Simulation summary

(110) ZnF2 surface, reaction Zn* + F* + CH4(g) → Zn(CH3)* + HF(g) at a top Zn atom (originally bonded to 5 F), 1.65 nm² cell / r²SCAN+rVV10 (remark: not checked against measurements) / reaction energy of ligand uptake 2.20 eV
fluorinated m-ZrO2(-111) with 18.0 F/nm², reaction Zr(NH3)* + NH3(g) → Zr(NH3)2* at a top Zr atom (originally bonded to already come out onto the surface, 6.4 Å from its site, and has 6 F), in a rebuilt form of the surface, 1.33 nm² cell / RPBE//r²SCAN+rVV10 (remark: not checked against measurements; includes a rearrangement of the surface; the surface has many rebuilt forms, and lower ones may exist; the surface is metastable, as it has a lower form) / reaction energy of ligand uptake -1.51 eV
(110) NiF2 surface, reaction Ni* + F* + SiCl4(g) → NiCl* + SiFCl3(g) at a top Ni atom (originally bonded to 5 F), 1.20 nm² cell / ωB97M-V//r²SCAN+rVV10 (remark: not checked against measurements; a state may be metastable) / reaction energy of ligand uptake -0.47 eV
clean Y2O3(111) surface of the bixbyite phase, reaction Y* + Hhfac(g) → Y(hfac)* + H* (on O) at a top Y atom (originally bonded to 5 O), 1.94 nm² cell / ωB97M-V//r²SCAN+rVV10 (remark: not checked against measurements; a state may be metastable) / reaction energy of ligand uptake -3.88 eV
(110) MgF2 surface, reaction Mg(NMe2)* + F* + Ga(NMe2)3(g) → Mg(NMe2)2* + GaF(NMe2)2(g) at a top Mg atom (originally bonded to 5 F), 1.58 nm² cell / HSE06-D3(BJ)//r²SCAN+rVV10 (remark: not checked against measurements; a state may be metastable) / reaction energy of ligand uptake 1.99 eV
bare bixbyite Sc2O3(111), reaction Sc* + CF3COOH(g) → Sc(CF3COO)* + H* (on O) at a top Sc atom (originally bonded to 5 O), 1.67 nm² cell / HSE06-D3(BJ)//r²SCAN+rVV10 (remark: not checked against measurements; a state may be metastable) / reaction energy of ligand uptake -2.67 eV
amorphous Al2O3 film surface carrying 7.2 fluorine atoms per nm², reaction Al* + TMEDA(g) → Al(TMEDA)* (TMEDA = tetramethylethylenediamine) at a top Al atom (originally bonded to 2 O and 2 F), 1.11 nm² cell / RPBE//r²SCAN+rVV10 (remark: not checked against measurements; one patch of a glass that a learned potential made; the surface is metastable, as it has a lower form) / reaction energy of ligand uptake -0.20 eV
(100) crystal plane of beta-phase ZrF4, as a surface, reaction ZrBr* + F* + HBr(g) → ZrBr2* + HF(g) at a top Zr atom (originally bonded to 6 F), 1.54 nm² cell / RPBE//r²SCAN+rVV10 (remark: not checked against measurements; a state may be metastable) / reaction energy of ligand uptake 0.72 eV
surface-fluorinated wurtzite ZnO(10-10), θ(F) = 11.9 nm⁻², reaction Zn* + THF(g) → Zn(THF)* at a top Zn atom (originally bonded to 4 F and 1 O), 1.34 nm² cell / r²SCAN+rVV10 (remark: not checked against measurements; the surface is metastable, as it has a lower form) / reaction energy of ligand uptake -1.12 eV
amorphous AlOF, reaction Al(PMe3)* + PMe3(g) → Al(PMe3)2* at a top Al atom (originally bonded to 4 F and 2 O), in a rebuilt form of the surface, 1.39 nm² cell / HSE06-D3(BJ)//r²SCAN+rVV10 (remark: not checked against measurements; a state may be metastable; one site of one small amorphous model) / reaction energy of ligand uptake 0.19 eV
β-PbF2(111), reaction Pb* + F* + Si(CH3)3(OCH3)(g) → Pb(OCH3)* + SiF(CH3)3(g) at a top Pb atom (originally bonded to 7 F), 1.35 nm² cell / rev-vdW-DF2//r²SCAN+rVV10 (remark: not checked against measurements) / reaction energy of ligand uptake 0.59 eV
LaF3(0001), reaction La(NMe2)* + F* + Ga(NMe2)3(g) → La(NMe2)2* + GaF(NMe2)2(g) at a top La atom (originally bonded to 9 F), 1.33 nm² cell / RPBE//r²SCAN+rVV10 (remark: not checked against measurements; a state may be metastable) / reaction energy of ligand uptake 1.45 eV
clean SnO2(110) (rutile), reaction Sn* + H(Me2amd)(g) → Sn(Me2amd)* + H* (on O) (Me2amd = N,N'-dimethylacetamidinate) at a top Sn atom (originally bonded to 5 O), 1.29 nm² cell / HSE06-D3(BJ)//r²SCAN+rVV10 (remark: not checked against measurements; sensitive to the slab's thickness) / reaction energy of ligand uptake -3.46 eV
fluorinated bixbyite In2O3(111), with 3.4 F per nm², reaction In* + F* + Hhfac(g) → In(hfac)* + HF(g) at a top In atom (originally bonded to 3 O and 3 F), 1.78 nm² cell / RPBE//r²SCAN+rVV10 (remark: not checked against measurements; a state may be metastable) / reaction energy of ligand uptake 1.30 eV
non-crystalline HfOF2, reaction Hf(hfac)2* + F* + Hhfac(g) → Hf(hfac)3* + HF(g) at a top Hf atom (originally bonded to 6 F), 1.39 nm² cell / r²SCAN+rVV10 (remark: not checked against measurements; a state may be metastable; crowded by its periodic images; one site of one small amorphous model) / reaction energy of ligand uptake -0.08 eV
BaF2(111), reaction Ba* + F* + SiI4(g) → BaI* + SiFI3(g) at a top Ba atom (originally bonded to 7 F), 1.48 nm² cell / rev-vdW-DF2//r²SCAN+rVV10 (remark: not checked against measurements) / reaction energy of ligand uptake -0.74 eV